First-principles data

formula & symmetry & system & theory & remark & result & experiment \\
\hline
rock-salt ZrO & Fm-3m & - & r²SCAN & - & DOS within ~0.2 eV of E$_{F}$ 0.488 states/eV per atom & - \\
TlV$_{3}$O$_{8}$ & #11 & - & r²SCAN & - & largest atomic spin magnetic moment 0.000 μ_B & - \\
Al$_{3}$B$_{5}$N$_{8}$ & #38 & under an applied pressure of 6 GPa & rev-vdW-DF2 & - & computed E$_{g}$ 2.56 eV & - \\
Zr3Si3N8 & Pm & - & PBE & doubtful & hole effective mass (harmonic mean over directions) 1.550 m_0 & - \\
HfZr$_{2}$NbO$_{8}$ & #25 & [001] axis strained uniaxially by -0.8% & PBE & doubtful & DOS within ~0.4 eV of E$_{F}$ 0.259 states/eV per atom & - \\
PbGe$_{3}$Si$_{2}$N$_{8}$ & #6 & [010] axis strained uniaxially by -1.2% & PBE0@PBE & - & computed E$_{g}$ 3.03 eV & - \\
CdN$_{2}$ & #139 & - & PBEsol & without LO-TO splitting & highest optical phonon frequency at Γ 2440 cm-1 & - \\
SnCdS2 & - & sheet & vdW-DF-cx & - & m$_{e}$* 0.38 m_0 & - \\
GeInSbS4 & I-4m2 & - & PBE & - & DOS within ~0.2 eV of E$_{F}$ 0.136 states/eV per atom & - \\
theta-Al$_{2}$O$_{3}$ & - & +1.6% strain along [010], no Poisson relaxation & LDA & - & computed E$_{g}$ 4.64 eV & unstrained Al2O3 (θ, C2/m): band gap 7.4 eV \\
Rb$_{2}$Ni$_{3}$S$_{4}$ & #69 & - & HSE06 & - & computed E$_{g}$ 2.27 eV & - \\
ordered AgI$_{0.5}$Br$_{0.5}$ & #123 & - & r²SCAN & - & crystallographic density D$_{x}$ 6.577 g cm⁻³; mean nearest-neighbour distance 2.960 angstrom; lattice parameter along the a axis 4.245 angstrom; c 5.920 angstrom; mean bond length between the Ag site and its 6 nearest neighbours 2.988 angstrom & - \\
Na3LiI4 & P-43m & - & MS2 & - & computed lowest direct bandgap 4.558 eV & - \\
ZrSnTe$_{4}$ & #65 & - & HSE06 & - & computed E$_{g}$ 0.00 eV & - \\
W3Mo2 & Fmmm & -1.2% biaxial strain in the (100) plane & EAM (force field) & - & volume 15.6 A^3/atom & - \\
InGa$_{2}$Sb$_{3}$ & #186 & - & SevenNet-l3i5+D3(BJ) (machine-learned potential) & without LO-TO splitting & highest optical phonon frequency at Γ 193 cm-1 & - \\